MnFeNi2 (space group Pmmm), +1% biaxial strain in the (001) plane by DFT-PBEsol → volume 11.1 Å^3/atom
rhombohedral ZnGaAlO₄ (space group R3m, No. 160), -3% uniaxial strain along [11-20] by DFT-PBE (remark: doubtful) → mh* (harmonic average over directions) 1.223 m₀
tetragonal Ni₉DyP₂ (space group I4₁/amd, No. 141) by DFT-PBE → cell parameter a 9.729 Å, cell length c 6.068 Å
Pd3Bi2AlBr2 (space group I-4m2) by PBE+D3(BJ) → density 8.395 g/cm^3, mean NN distance 2.766 Å, cell parameter a 3.653 Å, cell length c 27.39 Å, average distance from the Br site to its 2 nearest neighbors 2.914 Å
orthorhombic BiInAg (space group Imm2, No. 44), +2% uniaxial strain along [010] by DFT (r2SCAN) → volume 25.2 Å^3/atom
rhombohedral Ni₃Co₃Cu₂ (space group R3̄m, No. 166) by DFT-PBE → magnetic moment 0.83 Bohr magnetons per atom
CaCdI4 (space group C2/m) by PBEsol+D3 → incompressibility 24 GPa
monoclinic SnInZn₃Ag₃ (space group Pm, No. 6) by SevenNet-0 (machine-learned potential) → volume 19.5 Å^3/atom